Simulation summary

r2SCAN+rVV10 gives Ge3TcS8F48 (space group #12) (remark: the magnetic order is undecided) a maximum magnetic moment on an individual atom of 1.71 μB, a saturation magnetization of 0.04 T and an energy of the lowest non-ferromagnetic order relative to the ferromagnetic state of 0.0 meV per magnetic atom. r2SCAN+rVV10 predicts that zinc-blende ZnSe has a D_calc of 5.34 g/cc, an energy relative to competing phases of -494 meV/atom and a cohesive energy of the solid of 3.02 eV/atom. In the lab, it shows a density of 5.16 g/cm³ and a cohesive energy of 2.58 eV per atom (heats of formation). r²SCAN gives a (10-10)-oriented surface of strontium zinc oxysulfide (space group #186) an IP of 5.24 eV. G0W0 with spin-orbit coupling gives Ga2GeTe (space group I-42d) a theoretical E_gap of 1.01 eV. r²SCAN predicts that La2Mg2GeO7 (space group #113) has an atomic volume of 14.3 A^3/atom. r²SCAN predicts that a (110)-oriented surface of lithium zinc gallium sulfide LiZn2GaS4 (space group #121) has an E_surf of 0.57 J/m2. rev-vdW-DF2 gives the (01-12) surface of As3Se2 (space group R-3m) an E_surf of 0.18 J/m2. an optimally tuned hybrid (PBE-based, with a spin-orbit correction) gives BaAg2GeS4 (space group I-42m) an offset of the lowest direct gap above the band gap, calculated with the optimally tuned hybrid of 0.50 eV. r²SCAN gives a (331)-oriented surface of Li2AuGa intermetallic (space group #216) an E_surf of 0.86 J/m2. r²SCAN predicts that the zirconium niobium carbide Zr3NbC4 (space group #12) has an atomic volume of 12.6 A^3/atom. r²SCAN predicts that a neutral Ag vacancy (V_Ag) in lanthanum silver arsenide LaAgAs2 (space group #57) has a net magnetic moment of the vacancy supercell relative to the pristine supercell of 0.00 μB. r2SCAN+U gives a (21-34)-oriented surface of manganese tungsten oxide Mn3WO6 (space group #148) an E_surf of 0.97 J/m2. r²SCAN predicts that MgTaRu2 intermetallic (space group #225) has a net spin moment of 0.00 μ_B/atom. r²SCAN predicts that a (001)-oriented surface of yttrium scandium vanadium oxide Y7ScV8O32 (space group #82) has an E_surf of 0.81 J/m2. r²SCAN predicts that a (0001)-oriented surface of Sc2CSb (space group #194) has an E_surf of 1.53 J/m2. r²SCAN predicts that B in an interstitial position (B_i) in β-trisilicon tetranitride has a partial atomic volume of a single added B atom of 10.8 Å³ and a total magnetic moment of the cell with one extra B atom relative to the pristine cell of 1 μB. r2SCAN+rVV10 predicts that Li3LaGa2 (space group C2/m) has a G-modulus of 17 GPa and a Young modulus of 45 GPa. GGA-PBEsol gives Y4ZnN3 (space group P63/mmc) an atomic volume of 16.8 A^3/atom. r2SCAN+rVV10 predicts that Nd3NSe3 (space group #62) (remark: 4f moments left out) has a net spin moment of 0.00 μ_B/atom. r2SCAN+rVV10 predicts that the thulium zirconium oxide Tm4Zr3O12 (space group #2) has an atomic volume of 12.7 A^3/atom. r²SCAN predicts that a (101)-oriented surface of y-YDS has an E_surf of 1.10 J/m2. r2SCAN+rVV10 predicts that dioxomolybdenum(VI) nitrate (space group #14) has a G-modulus of 6 GPa and a Young modulus of 15 GPa. r2SCAN's harmonic phonons, and in part a learned potential's expansion of a structure that it relaxed and DFT didn't predicts that Ca2Si5N8 (space group Cc) has a ΔE_g(ZPR) with r²SCAN phonons of -476 meV, a band gap renormalization at 300 K relative to the static lattice (r2SCAN phonons) of -566 meV and a temperature derivative of the energy gap at T ≈ 300 K, with r²SCAN phonons of -0.542 meV/K. r2SCAN+rVV10 gives a (211)-oriented surface of scandium zinc nitride Sc3Zn3N (space group #227) an E_surf of 1.83 J/m2. r2SCAN+rVV10 predicts that a (111)-oriented surface of sodium rhodanide (space group #62) has an E_surf of 0.25 J/m2. r²SCAN gives the (130) surface of Ti11Co4Ga9 (space group Cmmm) an E_surf of 1.98 J/m2. RPBE predicts that a (100)-oriented surface of indium gallium antimonide In3GaSb4 (space group #215) (remark: relaxed again to a volume 9% larger than its try's) has an E_ad of O using RPBE of 0.84 eV, a ΔE_ads(CO) at the RPBE level of -0.03 eV and a relative adsorption energy E_ad(O) − E_ad(CO) at the RPBE level of 0.87 eV. r²SCAN gives the calcium cadmium oxide Ca4CdO5 (space group #87) a D_calc of 4.31 g/cc, an energy relative to competing phases of 0 meV/atom and a cohesive energy of the solid of 5.20 eV/atom. r2SCAN+rVV10 predicts that the (001) surface of MgPSe2S (space group C2/m) has an E_surf of 0.13 J/m2. r²SCAN gives the (310) surface of Hf6Zr3N (space group Cmc21) an E_surf of 1.98 J/m2. r²SCAN gives MnFe4Al3 intermetallic (space group #123) an atomic volume of 12.8 A^3/atom. r²SCAN gives a neutral Zn vacancy (V_Zn) in Cu2ZnSnTe2Se2 (space group #5) (Zn-rich growth conditions) a ΔE_f of 1.56 eV.